Calculated properties

Task: estimate the r2SCAN result for interstitial H in LaMg6Sn2 [P4/mmm].
Answer: H binding energy (one added atom) 0.00 eV, ΔV_rel(H_i) 2.2 Å^3 and M_tot(host cell + one H atom) − M_tot(host cell) 0.00 μB

Q: What does r²SCAN+rVV10, against HSE06's band edges give for silicon substituting for sulfur (SiS) in MoS2 [P6_3/mmc] (remark: relaxed again to a volume 9% larger than its try's)?
A: The acceptor CTL w.r.t. VBM is 0.26 eV and the depth ΔE of the deepest defect level from the closer of E_c and E_v is 0.35 eV.

Q: What does r2SCAN give for Sr5CdNb36O96 [C2]?
A: The cell volume per atom is 12.9 Å³ per atom.

Q: What does RPBE give for the (100) surface of rock-salt HfN [Fm-3m] (slab: large)?
A: The DFT (RPBE) adsorption energy for H* is -0.414 eV.